Simulation summary

crystal; symmetry; system; method; remark; result
In₂Al₂N₃P; Pmm2; -; rev-vdW-DF2; -; DOS near E_F (about ±0.2 eV) 0.084 states/eV per atom
SnSi3C2Ge2; Pmm2; -; DFT (LDA); -; DOS near E_F (about ±0.2 eV) 0.221 states/eV per atom
VNbCSi; R3m; -; DFT (LDA); -; "DOS near E_F (about ±0.2 eV) 0.920 states/eV per atom; average Fermi velocity 3.426 10⁵ m/s"
TiTaSiGe; Pmmm; under biaxial strain of -4.5% in the (001) plane; revTPSS; doubtful: the average over energy may be far from the value at the Fermi level itself, and can even change the other way; DOS near E_F (about ±0.2 eV) 0.505 states/eV per atom
NbP; P6₃/mmc; -; DFT (LDA); -; "DOS near E_F (about ±0.2 eV) 0.411 states/eV per atom; average Fermi velocity 3.567 10⁵ m/s"
AgGaSn; I4mm; +2% biaxial strain parallel to (001), zero out-of-plane strain; DFT-PBEsol; -; "DOS near E_F (about ±0.2 eV) 0.440 states/eV per atom; mean in-plane stress σ_∥ (positive = tensile) 2.583 GPa"
SnMoTe₄; P3m1; -; DFT-r2SCAN; -; DOS near E_F (about ±0.2 eV) 0.579 states/eV per atom
PdAuSn8; C222; +1.5% biaxial strain in the (001) plane; WC; -; DOS near E_F (about ±0.2 eV) 0.443 states/eV per atom
Ti2PdNiSi4; Pm; -; DFT-PBEsol; -; DOS near E_F (about ±0.2 eV) 0.452 states/eV per atom
CoNiAl2; Cmmm; +1% biaxial strain in the (001) plane; PW91; -; DOS near E_F (about ±0.2 eV) 0.586 states/eV per atom
Re₂Te₃S; -; two-dimensional (2D) nanosheet; rSCAN; -; DOS near E_F (about ±0.2 eV) 0.223 states/eV per atom
HfZrN2; C2/m; -; r2SCAN+rVV10; -; DOS near E_F (about ±0.2 eV) 0.241 states/eV per atom